Calculated properties

We ran r²SCAN on the (100) surface plane of Rb2CaSnO4 [I-4, tetragonal] (remark: on (100), next to Ca, O and Rb) and found that its r2SCAN activation energy for H2 dissociation from the gas phase is 0.27 eV, its energy barrier for H2 dissociation from the molecularly adsorbed state (r²SCAN) is 0.38 eV, its r2SCAN transition-state energy for H2 dissociation is 0.27 eV and its final-state energy for H2 dissociation onto adjacent sites (r2SCAN) is -0.25 eV.

We ran r²SCAN on the (0001) surface plane of YThBeAl2Si3 [P6_3mc, hexagonal] (remark: on the second side of (0001), next to Al) and found that its r2SCAN activation energy for H2 dissociation from the gas phase is 0.81 eV, its r2SCAN transition-state energy for H2 dissociation is 0.81 eV and its final-state energy for H2 dissociation onto adjacent sites (r2SCAN) is -0.44 eV.

When the (110) surface plane of Sc5Ge2S3 [I4/mmm, tetragonal] is calculated with r²SCAN (remark: on (110), next to Ge and Sc), the r2SCAN activation energy for H2 dissociation from the gas phase is 0.49 eV, the energy barrier for H2 dissociation from the molecularly adsorbed state (r²SCAN) is 0.72 eV, the r2SCAN transition-state energy for H2 dissociation is 0.49 eV and the final-state energy for H2 dissociation onto adjacent sites (r2SCAN) is 0.43 eV.

We ran r²SCAN on the (100) surface plane of TiCl4 [P2_1/c, monoclinic] (remark: on (100), nearest to Cl and Ti) and found that its r2SCAN activation energy for H2 dissociation from the gas phase is 1.81 eV, its r2SCAN transition-state energy for H2 dissociation is 1.81 eV and its final-state energy for H2 dissociation onto adjacent sites (r2SCAN) is 1.76 eV.

We ran r²SCAN on the (010) surface plane of Sr2ThO4 [Pbam, orthorhombic] (remark: on (010), next to O and Th) and found that its r2SCAN activation energy for H2 dissociation from the gas phase is 0.18 eV, its energy barrier for H2 dissociation from the molecularly adsorbed state (r²SCAN) is 0.31 eV and its r2SCAN transition-state energy for H2 dissociation is 0.18 eV.

When the (130) surface plane of Ti3SiC [Cmcm, orthorhombic] is calculated with r²SCAN (remark: on (130), with the saddle 0.40 eV below the gas), the r2SCAN activation energy for H2 dissociation from the gas phase is 0 eV.

When the (100) surface of Rh2SnTe [P21] is calculated with r²SCAN (remark: on (100), with the saddle 0.13 eV below the gas), the r2SCAN activation energy for H2 dissociation from the gas phase is 0 eV.

When the (0001) surface plane of AgNb3S6 [P6_3/mcm, hexagonal] is calculated with r²SCAN (remark: on (0001), nearest to Ag and S), the r2SCAN activation energy for H2 dissociation from the gas phase is 0.99 eV, the energy barrier for H2 dissociation from the molecularly adsorbed state (r²SCAN) is 1.34 eV, the r2SCAN transition-state energy for H2 dissociation is 0.99 eV and the final-state energy for H2 dissociation onto adjacent sites (r2SCAN) is 0.98 eV.

When the (11-20) surface plane of LaMgNTe [R3m, rhombohedral] is calculated with r²SCAN (remark: on (11−20), next to La and N), the r2SCAN activation energy for H2 dissociation from the gas phase is 0.41 eV, the energy barrier for H2 dissociation from the molecularly adsorbed state (r²SCAN) is 0.51 eV and the r2SCAN transition-state energy for H2 dissociation is 0.41 eV.

When the (010) surface plane of NbGaSi [Fdd2, orthorhombic] is calculated with r²SCAN (remark: on (010), with the saddle 0.21 eV below the gas), the r2SCAN activation energy for H2 dissociation from the gas phase is 0 eV.

We ran r²SCAN on the (0001) surface plane of C40 TaSi2 (remark: on (0001), with the saddle 0.46 eV below the gas) and found that its r2SCAN activation energy for H2 dissociation from the gas phase is 0 eV.

We ran r²SCAN on the (001) surface plane of Ti2ZnSb3 [P-4m2, tetragonal] (remark: on (001), next to Sb and Ti) and found that its r2SCAN activation energy for H2 dissociation from the gas phase is 1.03 eV, its r2SCAN transition-state energy for H2 dissociation is 1.03 eV and its final-state energy for H2 dissociation onto adjacent sites (r2SCAN) is 0.44 eV.

When the (010) surface plane of Li4TaN3 [Ibca, orthorhombic] is calculated with r²SCAN (remark: on (010), nearest to Li and N), the r2SCAN activation energy for H2 dissociation from the gas phase is 0.1 eV, the energy barrier for H2 dissociation from the molecularly adsorbed state (r²SCAN) is 0.23 eV and the r2SCAN transition-state energy for H2 dissociation is 0.10 eV.

When the (100) surface plane of Ag3SF [P-1, triclinic] is calculated with r²SCAN (remark: on (100), next to Ag and F), the r2SCAN activation energy for H2 dissociation from the gas phase is 0.18 eV, the energy barrier for H2 dissociation from the molecularly adsorbed state (r²SCAN) is 0.34 eV, the r2SCAN transition-state energy for H2 dissociation is 0.18 eV and the final-state energy for H2 dissociation onto adjacent sites (r2SCAN) is 0.11 eV.

When the (010) surface plane of NiCu5SnGe [Pm, monoclinic] is calculated with r²SCAN (remark: on the NiCu2Sn side of (010), nearest to Ni), the r2SCAN activation energy for H2 dissociation from the gas phase is 0.09 eV.

We ran r²SCAN on the (001) surface plane of Ra28In24OSe19 [Cm, monoclinic] (remark: on the Ra side of (001), next to In and Ra) and found that its r2SCAN activation energy for H2 dissociation from the gas phase is 0.7 eV, its r2SCAN transition-state energy for H2 dissociation is 0.70 eV and its final-state energy for H2 dissociation onto adjacent sites (r2SCAN) is 0.30 eV.

When the (110) surface plane of lambda-Ta2O5 [Pbam, orthorhombic] is calculated with r²SCAN (remark: on (110), next to O and Ta), the r2SCAN activation energy for H2 dissociation from the gas phase is 0.61 eV, the energy barrier for H2 dissociation from the molecularly adsorbed state (r²SCAN) is 0.77 eV, the r2SCAN transition-state energy for H2 dissociation is 0.61 eV and the final-state energy for H2 dissociation onto adjacent sites (r2SCAN) is 0.26 eV.